{"compound": "In-Ga-Zn oxide (amorphous, 5:1:6 metal atomic ratio)", "system": "O atom (of those within 4 Å) whose 1s level changes most at an O vacancy holding one H (charge +1)", "method": "r2SCAN ΔSCF", "remark": "not checked against measurements; a learned potential made the glass; some sites include a lasting rearrangement of the glass", "scatter (1σ) of the core-level O 1s binding-energy shift (over 21 sites) [eV]": 0.39}
{"compound": "amorphous gallium zinc oxide with an atomic Ga:Zn ratio of 1:2", "system": "O atom (of those within 4 Å) whose 1s level changes most at interstitial H (charge -1)", "method": "HSE06 ΔSCF on r2SCAN geometries", "remark": "not checked against measurements; a learned potential made the glass; some sites include a lasting rearrangement of the glass; most sites probably have a lower form", "scatter (1σ) of the core-level O 1s binding-energy shift (over 29 sites) [eV]": 0.45}
{"compound": "amorphous indium zinc oxide with an atomic In:Zn ratio of 2:1", "system": "hydroxyl's O at interstitial H (charge -1; with two electrons trapped on metals)", "method": "HSE06 ΔSCF on r2SCAN geometries", "remark": "a learned potential made the glass; most sites may ionize in a larger cell; some sites aren't minima in HSE06; most sites include a lasting rearrangement of the glass; most sites are probably less stable than at charge +1", "scatter (1σ) of the core-level O 1s binding-energy shift (over 33 sites) [eV]": 0.37}